Calculated properties

Crystal, Functional, Remark, Reaction entropy at 298 K and 1 bar [J/(mol K)]
gas-phase reaction HfBr4 + NH3 → HfBr3(NH2) + HBr, PBE0-D3(BJ), not checked against measurements, 29